First-principles data

Compound, Space group, System, Theory, Remark, Density of states within about 0.4 eV of the Fermi level [states/eV per atom]
TiAlNb2C4, P-1, "neutral Al-on-Nb antisite (AlNb), 32-atom supercell", TM, -, 0.205
HfTi7C4N4, R3m, "Bi-on-Ti substitution (BiTi) (site 6 of 7), doped with 14.3% bismuth", HSE06 hybrid DFT, doubtful, 0.124